crystal, space group, system, method, remark, result
gaseous Ga(C13H20N2O2)Cl (C13H20N2O2 has SMILES CC([O-])=CC(C)=NCCCN=C(C)C=C(C)[O-]), -, "from the crystal with space group P-1, 2 formula units per primitive cell", rev-vdW-DF2, -, dipole moment μ 6.19 D; average Ga-Cl bond distance 2.215 Å; average Ga-O bond distance 1.956 Å; average Ga-N bond distance 2.022 Å
polar orthorhombic (Pca21) Hf0.5Zr0.5O2 with Y on 6.25% of the cation sites and compensating vacancies on 1.56% of the O sites, -, "(001) film at 0% biaxial strain, one quasi-random Hf15Zr15Y2O63 cell, uniform polarization reversal with oxygen crossing the cation planes, through Pbcm", r²SCAN+rVV10, -, volume per cation at the transition state 33.15 Å3; calculated energy band gap (at the transition state) 3.87 eV
cyclo[C(CHC)CCHCHCH](ads) → CCHCHCHCCHC(ads) on Rh(211), -, -, r²SCAN+rVV10//rev-vdW-DF2, the same calculation in rev-vdW-DF2 missed its lab check; the slab's lower magnetic state isn't used, activation energy (Ea) relative to the adsorbed reactant state 1.06 eV
"fluorinated bixbyite Y2O3(111), with 9.3 F per nm²", -, -, r²SCAN+rVV10, "one of several forms of this termination; this level lies at the slab's back; a thin slab's edges, which may be those of its other face", valence band maximum relative to vacuum -5.61 eV; E_CBM (vs. vacuum) -2.03 eV
orthorhombic TiSi2, "Fddd, no. 70", "Al substituting for Ti at the (001) stacking fault, displacement vector 1/4[110], lattice parameters b < a < c", PBEsol on r²SCAN geometries, not checked against measurements, "E_seg at the site nearest the fault plane, negative for binding -0.191 eV"
clean TiN(100) surface, -, "MoCl5 adsorbed on a full inhibitor layer of butyltrihydroxysilane (bound by Si(nBu)(OH)3 → SiC4H11O3* + ½ H2; 5.6 per nm²), 1.78 nm² supercell", transition-state theory on optB88-vdW//r²SCAN+rVV10, "not checked against measurements; its electronic state is in doubt; the adsorbed precursor is ionized, so this holds only at about one per cell; with estimated vibrations", Arrhenius activation energy of molecular desorption at 400 °C 0.80 eV; log10 k_des (k_des in s⁻¹) for desorption of the intact molecule at 250 °C 9.1; log10 k_des (k_des in s⁻¹) for desorption of the intact molecule at 400 °C 10.9; log10 k_des (k_des in s⁻¹) for desorption of the intact molecule at 550 °C 11.9
amorphous GaZnO_x (Ga/Zn = 5/1), -, "Ga atom (bonded to 4 O; 3.23 Å from the defect) at an O vacancy (charge 0; the missing O was bonded to 2 Ga and 2 Zn; nearest metals Zn at 1.6 Å, Ga at 1.6 Å, Zn at 2.2 Å, Ga at 2.3 Å and Ga at 3.2 Å)", DFT (r2SCAN), not checked against measurements; a learned potential made the glass; with the core hole its sign may differ, initial-state Ga 1s binding energy relative to the average for gallium in the defect-free film 0.39 eV; initial-state Ga 1s core-level binding energy shift relative to the same atom in the defect-free structure 0.08 eV
V_O–N complex near the a-Al2O3/bixbyite In2O3(001) interface, -, "0.0 Å deep in bixbyite-phase In2O3, relative to interface 1", TASK, one site in one model; shallow levels aren't counted; includes a wider rearrangement of the stack, energetically favoured defect charge with the Fermi level at the VB edge of bixbyite-type In2O3 3 e; net charge of the most stable defect state when EF coincides with EC of bixbyite In2O3 -1 e
gas-phase reaction AlH2Me → AlH + CH4, -, -, ωB97M-V//PBE0-D3(BJ), not checked against measurements, Δ‡H at 298 K (one step) 312.1 kJ/mol; one-step activation free energy at 298 K and 1 bar 309 kJ/mol; one-step activation free energy at 500 K and 1 bar 306 kJ/mol; one-step activation free energy at 700 K and 1 bar 304 kJ/mol
wurtzite GaN with Zn on 2.08% of the cation sites and O on 2.08% of the anion sites, -, "no applied stress, one SQS realization with cell contents Ga47ZnN47O", DFT-LDA, not checked against measurements, "clamped static relative permittivity perpendicular to the c axis 9.76; εzz (static, z ∥ c) at constant strain 10.75"
aq. reaction producing H2O + P(O)(OH)2(OSiH3) from H3PO4 + SiH3(OH), -, "purely implicit solvation in pure water, undissociated molecules at 1 M", DLPNO-CCSD(T)/CBS//B3LYP-D4 plus ωB97M-V/SMD solvation, checked against only a few measurements, ΔG at 25 °C -0.2 kJ/mol
S in place of one Mo atom 5.0 Å below the Si-terminated tetragonal MoSi2(112) surface, -, S relaxes off the site, BEEF-vdW on rescaled rev-vdW-DF2 geometries, the same calculation in rev-vdW-DF2 missed its lab check on pure metals, "reaction energy for substituting S for Mo, consuming H2S(g) and releasing H2(g) and Mo(s) 4.95 eV"
180° DW on (11-20) in wurtzite-type ZnS, -, armchair inversion domain boundary, DFT (PBEsol), not checked against measurements, domain wall energy 182.9 mJ/m²; domain-wall sideways-motion barrier per unit area (entire wall advancing one step) 138.5 mJ/m²; change in polarization across the domain wall 129.0 μC cm⁻²
gas-phase reaction Hf(CH3O)3Cp + Si(OH)(NH2)3 → Hf(OSi(NH2)3)(CH3O)3 + CpH, -, second reactant: a molecular model of a silanol on nitride; surface modeled: silicon nitride, PW6B95-D3(BJ)//ωB97X-D3(BJ), "not checked against measurements; the new group bends back onto the metal, which a surface may not allow", molar reaction enthalpy ΔrH at T = 298 K -14.5 kJ/mol
"Ir(111), with a quarter layer of O in fcc hollows (2×2)", -, "Ta atom (bonded to 5 N) of intact adsorbed Ta(NMe2)5, coverage 0.98 per nm²", r²SCAN ΔSCF on r²SCAN+rVV10 geometries, "its lab check passed, but had no case like this; its calibration, in a metal, may not carry over; at best metastable, as a reacted form is lower; less sure for a transition metal in a compound", Ta 4f7/2 XPS peak position on a Fermi-referenced binding-energy scale calibrated with one measured line 24.42 eV
HfSiO4, I41/amd, "vacancy of O, net spin 1 μB at charge -1 and 0 μB at charge -2", HISS, one charge is never the lowest (negative U); the spin is unsure; a lower electronic state was found; such values missed their lab check, "optical ionization energy (vertical) for electron detrapping from charge -2 2.21 eV; photon energy of vertical emission on hole capture at charge -2, if radiative 6.00 eV; E_abs for hole photoemission to the valence band from q = -1 (vertical) 8.19 eV"
clean MgO(100) surface, -, "Cl atom (bonded to Si, and to Mg of the surface; one of 2 alike) of intact adsorbed SiH2Cl2, coverage 0.71 × 10¹⁴ cm⁻²", r²SCAN ΔSCF on r²SCAN+rVV10 geometries, "its lab check passed, but had no case like this; a bond of the surface opens", chlorine 2p3/2 ionisation energy referred to the adsorbate-free surface's vacuum level after calibration against a single measured line 203.02 eV
clean Mo(110) surface, -, "reaction Hf(NMe2)4 → C8H23HfN4* + H* (by C-H scission; Hf(NMe2)4 = tetrakis(dimethylamido)hafnium) at a full inhibitor layer of ethanol (bound by EtOH → C2H5O* + ½ H2; 5.9 per nm²), less one molecule per cell,, 1.54 nm² supercell", r²SCAN+rVV10, the reference layer relaxed to a lower form, reacting C–H bond distance at the saddle point 1.59 Å; reacting H–Mo bond distance at the saddle point 1.87 Å; reacting C–Mo bond distance at the saddle point 2.36 Å
OH-terminated amorphous Al2O3 (7.2 OH nm⁻²), -, "reaction O-H* + MoO2Cl2 → O-MoO2Cl* + HCl at a full inhibitor layer of butyltrihydroxysilane (bound by Si(nBu)(OH)3 + OH* → SiC4H11O3* + H2O; 3.6 per nm²), less one molecule per cell,, lateral cell area 1.11 nm², under 10 Pa of gas", transition-state theory on optB88-vdW//r²SCAN+rVV10, not checked against measurements; an unconfirmed saddle; one patch of a glass that a learned potential made; the separated products may be too high; the slab has a lower form; with estimated vibrations, "common logarithm of the net per-site reaction rate in s⁻¹ at 250 °C, competition from other reactions ignored 4.2; common logarithm of the net per-site reaction rate in s⁻¹ at 400 °C, competition from other reactions ignored 4.1; common logarithm of the net per-site reaction rate in s⁻¹ at 550 °C, competition from other reactions ignored 3.8"
Mo(110)/a-SiO2/Mo(110) (+1.8 O/nm²), -, "Mo atom (bonded to 1 O at 2.31 Å, 10 Mo at 2.56 to 3.30 Å and 1 Si at 2.80 Å; 3.9 Å from the defect's centre; 0.3 Å outside the electrode's outer plane) at Cl on O's site (2.0 Å into the amorphous SiO2 from the electrode's outer plane) in a stack", PBEsol ΔSCF on r²SCAN geometries, "atoms' shifts narrowly missed their lab check; one small model of the interface; the stack has a lower, rebuilt form; includes a wider rearrangement of the stack; atoms move off their sites", Mo 3d core-level shift (CLS) referenced to the same atom in the defect-free cell 0.14 eV; initial-state term of ΔEB(Mo 3d) relative to the same atom in the defect-free model 0.12 eV; final-state contribution to the Mo 3d core-level shift relative to the same atom without the defect 0.02 eV
beta-Ga2O3, C2/m, "P on O's site, charge +2, spin 1/2, on the O site with 3 Ga at a mean 1.91 Å, about C1 symmetry, nucleus: O with 4 Ga at 1.89 to 2.14 Å, 3.03 Å from the atom with the most spin", hybrid DFT (HSE06), this charge is never the stable one, ¹⁷O HFC principal value Aii (lowest in magnitude) -12.2 MHz; ¹⁷O HFC principal value Aii (second largest in magnitude) -12.4 MHz; largest-magnitude principal value of the ¹⁷O hyperfine tensor -32.6 MHz; core-polarization contribution to the ¹⁷O isotropic hyperfine coupling constant 5.30 MHz
gaseous TiCl3(OiPr)⁺, -, "doublet, cation of: trichloro(isopropoxo)titanium", ωB97X-D3(BJ), the ion is at best metastable, ZPE 2.730 eV
low-density amorphous InGaZnO4 (5.53 g/cm³), -, "In atom (with a share of the trapped electrons; neighbours O at 2.10, 2.15, 2.18, 2.47 and 2.50 Å; nearest metal Zn at 2.94 Å; 4.96 Å from the defect) at interstitial H (charge -1; as a hydroxyl; nearest metals Zn at 2.5 Å, Ga at 2.6 Å, In at 2.7 Å, Zn at 2.8 Å and Ga at 3.0 Å)", LAK ΔSCF on r²SCAN geometries, "not checked against measurements; a learned potential made the glass; the structure isn't a minimum in HSE06; metals trap two of the electrons, and in HSE06 such forms are almost never as stable as charge +1; includes a lasting rearrangement of the glass; without the cell's charged background, about 0.2 eV higher per unit of positive charge", indium 3d core-level binding energy minus its mean value in the film without defects -0.03 eV
gas-phase reaction e + ZrCl4(C2H4) → ZrCl3(C2H4) + Cl⁺ + 2e, -, -, B2GP-PLYP-D3(BJ)//ωB97X-D3(BJ), not checked against measurements, thermodynamic threshold (T = 0 K) 16.95 eV